First-principles data

Within DFT-r2SCAN, CrCs2S3 (C2/m) is found to have a volume of 33.9 Å³/atom.

As2K2NaTl (Ibam) was studied in DFT-PBE, where its density equals 4.04 g/cm³ and its cohesive energy equals 2.17 eV/atom.

Within DFT-PBE, BaSb2Zn2 (Pnma) is found to have an energy of formation of -0.55 eV/atom.

Al2Be18C9N2 (R3m) was studied in DFT-r2SCAN, where its volume equals 7.2 Å³/atom.

TlS (Pnma) was studied in r2SCAN+rVV10, where its energy of formation equals -0.27 eV/atom. In experiments on TlS (I4/mcm), the formation enthalpy is -52.72 kJ/mol (298 K).

Within r2SCAN+U, F6MnPu (Fm-3m) is found to have a volume of 19.0 Å³/atom.

Within DFT-r2SCAN, As2RbSbZn4 (P4mm) is found to have an energy of formation of -0.33 eV/atom.

Within r2SCAN+U fit to orders, F6NiRh (R-3) is found to have a magnon bandwidth by the fit to orders of 50 meV, a Curie-Weiss temperature by the fit to orders of 63 K and a spin-wave stiffness by the fit to orders of 67 meV Å².